First-principles data

Crystal & Symmetry & System & Method & Electron affinity by G0W0 at the most stable face [eV] & Ionisation energy by G0W0 at the most stable face [eV] \\
\hline
Ca$_2$HfO$_4$ & P$\bar{6}$2m & (10$\bar{1}$0) surface & G0W0@r2SCAN, with the vacuum from r2SCAN & 1.96 & 7.45 \\